DFT results

| compound | system | functional | remark | result |
|---|---|---|---|---|
| NH3 adlayer on the Ru/Si-terminated RuSi(110) surface (CsCl structure) | cell cross-section 0.97 nm^2 | optB88-vdW//rev-vdW-DF2 | not checked against measurements | average adsorption energy per adsorbate at a coverage of 1.0 nm⁻² (negative if bound) -0.96 eV; average adsorption energy per adsorbate at a coverage of 2.1 nm⁻² (negative if bound) -0.87 eV; average adsorption energy per adsorbate at a coverage of 3.1 nm⁻² (negative if bound) -0.81 eV; average adsorption energy per adsorbate at a coverage of 4.1 nm⁻² (negative if bound) -0.76 eV; average adsorption energy per adsorbate at a coverage of 5.1 nm⁻² (negative if bound) -0.65 eV; average adsorption energy per adsorbate at a coverage of 6.2 nm⁻² (negative if bound) -0.56 eV |
| Mo(110) (clean surface) | reaction MoO2Cl2 → MoO2Cl* + Cl* at a full inhibitor layer of 3-hexyne (bound by hexyne → C6H9* + ½ H2; 3.3 per nm²), less one molecule per cell,, surface cell area 1.54 nm², p = 10 Pa | transition-state theory on rev-vdW-DF2//r2SCAN+rVV10 | not checked against measurements; an unconfirmed saddle; with estimated vibrations | kB T² d ln k/dT for the reaction from the adsorbed state at 400 °C 0.53 eV; log10 of the first-order rate constant for reaction of the adsorbed species, in s⁻¹, at 400 °C 9.3; log10(r_fwd / s⁻¹) per site at 400 °C, reverse reaction neglected 4.2 |
| 4H-SiC | nearest-neighbor V_C–H_i pair, 4H polytype, charge 0, spin 1/2, on the quasi-cubic site of C, about Cs symmetry, nucleus: Si with 1 H at 1.75 Å and 3 C at 1.87 to 1.90 Å, with the most spin | HSE06 | - | N↑ − N↓ in the atom's Voronoi cell 0.273 electrons; PAW-sphere s spin population of the atom 0.042 electrons; PAW-sphere p spin population of the atom 0.135 electrons; d-orbital spin population in the atom's PAW sphere 0.004 electrons |
| porous organosilicate glass (SiCOH) with a CH3:Si ratio of 2:3 (Si27C18O45H54 model) | reaction Si-O + NH3 → Si-NH2 + H-O of one molecule with one Si-O bond, pre-reaction complex at one representative 1.62 Å Si–O bond, attacked Si coordinated by 3 O and 1 C, leaving O by 2 Si, Si–O–Si angle 141° | r2SCAN+rVV10 | the glass is a bond-switching model | net atomic charge on the attacked Si (Bader) 3.15 e; leaving O Bader charge -1.64 e; Bader charge on the N atom of the molecule -1.18 e; q_Bader(transferred H) 0.40 e |
| Co(CO)3(NO) on Al/Co-terminated CoAl(110) | - | rev-vdW-DF2 | this method missed its lab check; some starts fell apart, so it may be short-lived | E_ads (negative if bound) -2.85 eV; formation energy relative to Co(s), CH4(g), H2O(g), NH3(g) and H2(g) 5.76 eV |
| gas-phase dissociative electron attachment e⁻ + Ir(hfac)(CO) → Ir(CO) + hfac⁻ | hfac: hexafluoroacetylacetonato | PBE0-D3(BJ)//ωB97X-D3(BJ) | not checked against measurements | Eth (thermochemical, 0 K) -0.24 eV |
| aqueous [As(C2H4NO2)(OH)5]⁻ | octahedral, singlet, ligand bound by 1 amine N; ligand, in any protonation state: glycinate | ωB97M-V/SMD//B3LYP-D4 with no outer waters | - | HOMO eigenvalue -9.897 eV; ε_LUMO (orbital may be diffuse) 0.684 eV; ΔE_solv (continuum model) -320.7 kJ/mol; total dipole moment (COM origin) 9.80 D |
| single molybdenum adatom at a close-packed step of Ir(100) | - | transition-state theory on r2SCAN+rVV10 | this method missed its lab check on barriers | step-down hop rate per path at 25 °C 5.8e-18 s⁻¹; step-down hop rate per path at 100 °C 5.8e-12 s⁻¹; step-down hop rate per path at 250 °C 4e-05 s⁻¹; step-down hop rate per path at 400 °C 0.25 s⁻¹ |
| dissociation of GeCl3Br into GeCl2Br and Cl in the gas phase | - | r2SCAN-D4//ωB97X-D3(BJ) | not checked against measurements | bond cleavage energy at 0 K 3.63 eV |
| NiAl(110) surface carrying 4.3 adsorbed nitrogen atoms per nm², with no adsorbates beforehand | reaction N(g) → N(surface), 0.92 nm^2 surface supercell | rev-vdW-DF2//r2SCAN+rVV10 | r2SCAN+rVV10 missed its lab check; a rebuilt layer, which a real surface needn't reach | mean ΔE_rxn from zero up to this coverage -5.42 eV |
| Si(100)-(2×1), with one OH and one H on each dimer, and every OH on the same side of the row | Zr atom (in C8H25N4Zr; bonded to 4 N, and to O of the surface) of reacted Zr(NMe2)4 (turned into C8H25N4Zr (with H from the slab, on O)), coverage 0.85 per nm² | r2SCAN+rVV10 | other products may be lower | length of the shortest zirconium–nitrogen bond 2.05 Å; longest Zr–N bond length 2.46 Å; Zr(adsorbate)-O(surface) bond distance 1.99 Å; vertical distance above the highest heavy atom of the adsorbate-free surface 2.0 Å |
| model 2 of the a-SiO2/a-InGaZnO4 interface with a nearby oxygen vacancy | distance from interface 1 into the amorphous SiO2: 5.7 Å | TASK | one site in one model; a metastable level in HSE06; the same calculation in HSE06 missed its lab check | +2/+1 CTL referenced to the VBM of amorphous InGaZnO4 2.47 eV |